First-principles data

Al/Co-terminated CoAl(110) with adsorbed Al(C2H5)3Cl; rev-vdW-DF2; d(Al_ads–Co_surf), shortest: 2.44 Å; minimum Al-Al bond length between adsorbate and surface: 2.82 Å; d(C_ads–Co_surf), shortest: 2.14 Å; d(H_ads–Co_surf), shortest: 1.76 Å; d(C_ads–Al_surf), shortest: 2.52 Å; d(Cl_ads–Al_surf), shortest: 2.60 Å